Computed values

When La2W2Si2C (C2/m) is calculated with r2SCAN meta-GGA, the average Bader volume of La is 21.3 Å3, the average Bader volume of W is 18.7 Å3, the average Bader volume of Si is 21.1 Å3 and the average Bader volume of C is 14.4 Å3. When HfRhPt₆ (No. 123) is calculated with r2SCAN meta-GGA, the average Hf Bader charge is 2.00 e, the average Rh Bader charge is 0.27 e and the average Pt Bader charge is -0.38 e. When Zr₂Rh₅Ge (No. 55) is calculated with r2SCAN meta-GGA, the resistivity × MFP, worst axis is 40.1 ×10⁻¹⁶ Ω m². We ran r2SCAN meta-GGA on MnRuPdAl (No. 216) and found that its average volume per atom is 14 Å^3/atom.